{"formula": "SrLaCo2Si2", "sg": "P4mm, tetragonal", "xc": "r²SCAN", "number of 5d electrons per lanthanum atom in filled states": 2.3, "barycentre of the filled part of the La 5d band referenced to the Fermi energy [eV]": -1.94, "number of 4f electrons per lanthanum atom in filled states": 0.2, "barycentre of the filled part of the La 4f band referenced to the Fermi energy [eV]": -1.73, "number of 3d electrons per cobalt atom in filled states": 8.0, "barycentre of the filled part of the Co 3d band referenced to the Fermi energy [eV]": -2.07}
{"formula": "Sr3Cu9Ga2", "sg": "Immm, orthorhombic", "xc": "r²SCAN", "number of 3d electrons per copper atom in filled states": 9.8, "barycentre of the filled part of the Cu 3d band referenced to the Fermi energy [eV]": -3.11, "number of 4s electrons per gallium atom in filled states": 1.5, "barycentre of the filled part of the Ga 4s band referenced to the Fermi energy [eV]": -6.66, "number of 4p electrons per gallium atom in filled states": 3.1, "barycentre of the filled part of the Ga 4p band referenced to the Fermi energy [eV]": -2.90}